First-principles data

When Ga3AlP2As2 (space group Cmm2) is calculated with DFT-r2SCAN, the computed largest gap near E$_F$ is 1.588 eV and the computed electronic gap between occupied and empty levels is 1.588 eV. When ScPtAg intermetallic (space group P2$_1$/m) is calculated with DFT-HSE06, the computed E$_{gap}$ is 0.00 eV. When the (0001) face of Rh$_2$Ni$_3$ intermetallic (space group R$\bar{3}$m) (10.3 Å thick film) is calculated with DFT-PBEsol, the specific surface energy is 2.44 J/m². We ran PBEsol+DMFT on a molybdenum-on-iridium substitution in B2 IrAl (space group Pm$\bar{3}$m) (x_Mo = 25%) and found that its largest screened d-shell local moment in the paramagnetic phase is 0.465 Bohr magnetons and its highest instantaneous on-site magnetic moment of the d electrons is 1.790 Bohr magnetons. When a two-dimensional structure of InGa$_2$TeSe$_2$ (space group Cm) (1 layer thick) is calculated with HSE06+D3(BJ) (remark: doubtful: it includes the strain energy of another functional's geometry), the formation energy from the elements is -0.43 eV atom⁻¹. When Ba$_4$SnGeO$_8$ (space group Pm) is calculated with rigid-ion Morse (force field), the bulk modulus B is 48 GPa. We ran DFT-r2SCAN on a neutral Mn vacancy in Mg2MnNi3 (space group P63/mmc) (36-atom cell) and found that its DOS within ~0.4 eV of E$_F$ is 0.655 states/eV per atom, its spin polarisation near the Fermi level is -11.42 %, its total magnetic moment per cell is 20.58 Bohr magnetons and its maximum local spin moment is 3.561 Bohr magnetons. When Sc$_3$NO$_3$ (space group P2$_1$/m) is calculated with DFT-HSE06, the minimum atomic pair distance r$_{min}$ is 1.993 Å. When Cs4Na4Tl4Bi3Sb (space group R3m) is calculated with PET-MAD-S 1.6 (machine-learned potential), the shear modulus (VRH average) is 7.15 GPa, the Young's modulus (Voigt–Reuss–Hill average) is 18.28 GPa, the elastic stiffness constant C$_{11}$ is 27.93 GPa, the elastic stiffness constant C$_{12}$ is 16.24 GPa, the elastic stiffness constant C$_{13}$ is 5.35 GPa and the elastic stiffness constant C$_{33}$ is 20.03 GPa. We ran DFT-r2SCAN on a germanium-on-tantalum substitution in rhombohedral Ba$_2$BiTaO$_6$ (sublattice concentration 1/4) and found that its maximum local spin moment is 0.056 Bohr magnetons. We ran r2SCAN+rVV10+SOC on an YGeBi(001) slab (space group Cmcm) (6.2 Å thick film) (remark: doubtful: it includes the strain energy of another functional's geometry) and found that its specific surface energy is 0.96 J/m². When a NbO-type WN(110) slab (3.9 Å thick film) is calculated with DFT-PBEsol, the specific surface energy is 3.99 J/m². When the (110) face of indium aluminum arsenide InAl$_2$As$_3$ (space group Cmc2$_1$) (12.3 Å thick film) is calculated with DFT-PBEsol, the computed E$_{gap}$ is 1.33 eV. We ran DFT-PBEsol on a neutral lead vacancy defect in rhodium indium lead sulfide Rh$_3$InPbS$_2$ (space group R$\bar{3}$m) (28-atom supercell) and found that its DOS within ~0.4 eV of E$_F$ is 0.470 states/eV per atom. We ran DFT-HSE06 on the (10$\bar{1}$0) face of MnNi$_3$Zn$_2$ intermetallic (space group P$\bar{3}$m1) (7.0 Å thick film) (remark: doubtful: it includes the strain energy of another functional's geometry) and found that its specific surface energy is 1.94 J/m². We ran DFT-r2SCAN on a neutral helium interstitial in barium titanium oxide Ba$_2$Ti$_2$O$_5$ (space group P4/mmm) (36-atom supercell) and found that its maximum host-atom displacement is 0.122 Å. When an arsenic-on-sulfur substitution (6-fold site) in rubidium potassium gold sulfide RbKAu$_2$S$_2$ (space group Amm2) (sublattice concentration 1/8) is calculated with DFT-HSE06, the substitutional energy is 1.64 eV. We ran DFT (LDA) on the (001) face of scandium titanium manganese silicide Sc$_2$TiMnSi$_2$ (space group P$\bar{4}$m2) (21.1 Å thick film) and found that its net magnetic moment μ is 0.11 μ_B/atom. When a neutral Br vacancy in VBr2I (space group Cmcm) (32-atom cell) is calculated with r2SCAN+D3(BJ), the spin polarisation near the Fermi level is 99.66 %, the total magnetic moment per cell is 17 Bohr magnetons and the maximum local spin moment is 2.123 Bohr magnetons. When Zr2Sn (space group P4/nmm) is calculated with MACE-MPA-0 (machine-learned potential), the mean atomic volume is 23.1 Å^3/atom. When the (010) surface of CuIn2Sn2 (space group C2/c) (11.5 Å film) is calculated with DFT-PBEsol, the specific surface energy is 0.43 J/m². We ran r2SCAN+SOC on the (100) surface of CaScTiPt2 (space group I-4m2) (10.9 Å film) and found that its DOS within ~0.2 eV of E$_F$ is 0.947 states/eV per atom. When a neutral Al-on-P antisite (site 3 of 3) in Ga6AlP3As4 (space group Imm2) (28-atom cell, from the pure elements) is calculated with MACE-MPA-0 (machine-learned potential), the energy of formation is 1.81 eV. When the (001) face of CoPt$_2$ intermetallic (space group I4$_1$/amd) (11.4 Å thick film) is calculated with MACE-MPA-0 (machine-learned potential), the specific surface energy is 2.37 J/m². When a PbVAsO$_6$(11$\bar{2}$0) slab (space group P312) (5.0 Å thick film) is calculated with DFT-HSE06, the ionization energy is 8.65 eV. When a lead-on-indium substitution (site 1 of 3) in Rh$_4$NiIn$_5$ intermetallic (space group P4/mmm) (sublattice concentration 1/20) is calculated with DFT-PBEsol, the DOS within ~0.4 eV of E$_F$ is 0.460 states/eV per atom. We ran DFT-r2SCAN on the (10$\bar{1}$0) face of tantalum cobalt silicide Ta$_2$Co$_3$Si (space group P6$_3$/mmc) (8.3 Å thick film) and found that its specific surface energy is 3.26 J/m². When neutral selenium on the tin site (next to 1 S and 5 Se) in Sn$_2$Ge$_2$SSe$_7$ (space group Pm) (24 atoms per supercell, pure elements as reference) is calculated with PET-OMat-S+D3(BJ) (machine-learned potential), the energy of formation is 1.54 eV. When the barium indium germanide Ba$_3$In$_4$Ge$_2$ (space group C2/m) is calculated with SOGGA, the DOS within ~0.4 eV of E$_F$ is 0.354 states/eV per atom. We ran DFT-PBEsol on a two-dimensional structure of PdTeO$_3$ (space group P2$_1$/m) (1 layer thick) (remark: doubtful: it includes the strain energy of another functional's geometry) and found that its formation energy from the elements is -0.56 eV atom⁻¹. We ran MACE-MPA-0 (machine-learned potential) on a neutral selenium vacancy defect (site 2 of 4) in Pb$_6$SSe$_4$Te (space group P1) (36 atoms per supercell, pure elements as reference) and found that its energy of formation is 1.94 eV. We ran DFT-r2SCAN on the (100) face of calcium ruthenium cobalt silicide CaRuCoSi$_2$ (space group I$\bar{4}$m2) (8.0 Å thick film) and found that its DOS within ~0.2 eV of E$_F$ is 0.570 states/eV per atom.